Calculated properties

We ran CCSD(T) with measured sublimation enthalpies on the reaction RuCp2(g) + 15/2 O3(g) → Ru(s) + 10 CO2(g) + 5/2 H2(g) + 5/2 H2O(g) and found that its enthalpy of reaction at 298 K is -60.75 eV. We ran CCSD(T) with measured sublimation enthalpies and rev-vdW-DF2's formation energy of the solid on the reaction Cu(hfac)(vtms)(g) + 2 Al(CH3)3(g) → CuAl2(s) + vtms(g) + 11/16 CF2CCHCCF(g) + 63/16 CH3F(g) + 2 CO(g) + 13/8 CH4(g) (hfac: hexafluoroacetylacetonate, vtms: vinyltrimethylsilane, SiC5H12) and found that its enthalpy of reaction at 298 K is 4.12 eV. When the reaction 2 MoOCl4(g) + 3 SiH4(g) → Mo(s) + MoO2Cl2(g) + 3 SiCl2(g) + 6 H2(g) is calculated with CCSD(T) with measured sublimation enthalpies, the enthalpy of reaction at 298 K is -1.17 eV. When the reaction Rh(acac)(CO)2(g) + 1/2 CH3OH(g) → Rh(s) + Hacac(g) + 1/2 HCHO(g) + 2 CO(g) (Hacac: acetylacetone (enol), acac: acetylacetonate) is calculated with ωB97M-V with measured sublimation enthalpies (remark: this method missed its lab check), the enthalpy of reaction at 298 K is 0.47 eV. When the reaction RuCp2(g) + 6 AlH3(N(CH3)3)(g) → RuAl6(s) + 6 N(CH3)3(g) + 5 C2H4(g) + 4 H2(g) is calculated with CCSD(T) with measured sublimation enthalpies and rev-vdW-DF2's formation energy of the solid, the enthalpy of reaction at 298 K is -1.18 eV. We ran ωB97M(2) with measured sublimation enthalpies on the reaction Ni(CH2CHCH2)Cp(g) + 3 CH3CH(CH3)OH(g) → Ni(s) + 3 CH3C(CH3)O(g) + 8/3 CH3CHCH2(g) (remark: the same calculation in ωB97M-V missed its lab check) and found that its enthalpy of reaction at 298 K is 1.15 eV. We ran CCSD(T) with measured sublimation enthalpies on the reaction Pt(CH3)2(cod)(g) + 45/2 O3(g) → Pt(s) + 10 CO2(g) + 13/2 H2(g) + 45/2 O2(g) + 5/2 H2O(g) (cod: 1,5-cyclooctadiene) and found that its enthalpy of reaction at 298 K is -83.18 eV. We ran CCSD(T) with measured sublimation enthalpies and rev-vdW-DF2's formation energy of the solid on the reaction of gaseous MoI₄ with 4 SiH₃N(CH₃)₂(g) to give solid MoSi₂, 4 CH₃NCH₂(g), 2 SiI₂(g) and 8 H₂(g) and found that its enthalpy of reaction at 298 K is 3.84 eV. We ran ωB97M-V with measured sublimation enthalpies and rev-vdW-DF2's formation energy of the solid on the reaction 3 Rh(acac)3(g) + 4 SiH3CH3(g) → Rh3Si4(s) + 9 CH3CCH(g) + 4 CH2CO(g) + 14 CO(g) + 43/2 H2(g) (acac: acetylacetonate) (remark: this method missed its lab check) and found that its enthalpy of reaction at 298 K is 30.24 eV. We ran ωB97M-V with measured sublimation enthalpies and rev-vdW-DF2's formation energy of the solid on the reaction Sc(MeCp)3(g) + SiH3N(CH3)2(g) → ScSi(s) + 3 cyclo[C(CH2)CHCHCHCH](g) + CH3NCH2(g) + 7/2 H2(g) (remark: this method missed its lab check) and found that its enthalpy of reaction at 298 K is 6.78 eV. We ran ωB97M-V with measured sublimation enthalpies and rev-vdW-DF2's formation energy of the solid on the reaction Co(Me-amd)2(g) + 2 SiH3CH3(g) → CoSi2(s) + 2 CH3CHNCH3(g) + C2H4(g) + 2 HCN(g) + 5 H2(g) (Me-amd: N,N'-dimethylacetamidinate) (remark: this method missed its lab check) and found that its enthalpy of reaction at 298 K is 2.15 eV. When the reaction Ir(hfac)(CO)2(g) + Zn(C2H5)2(g) → Ir(s) + Zn(C2H5)(hfac)(g) + C2H4(g) + 2 CO(g) + 1/2 H2(g) (hfac: hexafluoroacetylacetonate) is calculated with ωB97M(2) with measured sublimation enthalpies (remark: the same calculation in ωB97M-V missed its lab check), the enthalpy of reaction at 298 K is 1.09 eV.